Simulation summary

| compound | space group | lab value | theory | heat of formation [eV atom⁻¹] |
|---|---|---|---|---|
| La₂BeTiO₆ | R3̄, rhombohedral | - | HSE06 | -3.25 |
| AgCdF3 | R3c | - | r2SCAN | -1.92 |
| Gd₂O₃ | R3̄c, rhombohedral | Gd2O3 (Ia-3): formation enthalpy = -1819.6 kJ/mol, or -3.7718 eV/atom (298.15 K) | PBE | -3.41 |
| SrMnO2 | R-3m | - | r2SCAN+U | -2.41 |